Calculated properties

ordered HgS₀.₅Se₀.₅ [No. 8] by PET-MAD-S 1.6 (machine-learned potential) → formation enthalpy -0.2 eV atom⁻¹
PdAl₂Ge₂ [No. 164] by PET-OMat-S (machine-learned potential) → formation enthalpy -0.1 eV atom⁻¹